Calculated properties

Within GGA-PBEsol, C₂OZr₆ (space group P4₂/mnm) (keeping the Ti₆C₂O lattice) is found to have an electronic DOS in a window of about ±0.4 eV centered on the Fermi energy of 0.505 states/eV per atom.
Within HSE06, B₂In₄P₅Sb (space group P3m1) (keeping the Ga₄B₂P₅Sb lattice) (remark: doubtful) is found to have an electronic DOS in a window of about ±0.4 eV centered on the Fermi energy of 0.080 states/eV per atom.
Within HSE06, PdCo₂PtGe₂ (palladium cobalt platinum germanide) (space group Amm2) is found to have an electronic DOS in a window of about ±0.4 eV centered on the Fermi energy of 0.273 states/eV per atom and a maximum atom-resolved spin moment of 1.791 μ_B.
Within mBEEF, Ge₇Pb₆Sn₃ (space group R3m) is found to have an electronic DOS in a window of about ±0.4 eV centered on the Fermi energy of 0.180 states/eV per atom.